rev-vdW-DF2 run on amorphous SiO2 with a surface OH density of 4.1 nm⁻², band of the bend of OH bonded to Si (the highest in wavenumber of 3 such; one mode per cell) at the reacting site after the step O-H* + O-MoOCl3* → (O)2MoOCl2* + HCl (earlier: MoOCl4 binds at O-H and loses Cl as HCl), 1.5 nm² supercell (remark: such values missed their lab check in r2SCAN+rVV10; one small patch, and a learned potential made the glass; the product may have lower forms) finished: harmonic wavenumber = 1088 cm⁻¹
rev-vdW-DF2 run on amorphous HfO2 slab bearing 6.7 F atoms per nm² of surface, band of the antisymmetric Hf-F stretch of F bonded to two Hf (one mode per cell), 1.2 nm² supercell (remark: such values missed their lab check in r2SCAN+rVV10; one small patch, and a learned potential made the glass) finished: harmonic wavenumber = 375 cm⁻¹